First-principles data

| Compound | Space group | System | Theory | net magnetic moment μ [μB/atom] |
|---|---|---|---|---|
| HfTiV2O8 | P2 | - | r2SCAN | 0.17 |
| CsCl-type FeAl | - | (110) face, 4.0 Å film | PBE | 1.03 |
| Co4AlSiO8 | F-43m | - | HSE03 | 0.93 |
| NiAs-type CrSb | - | - | revPBE | 1.46 |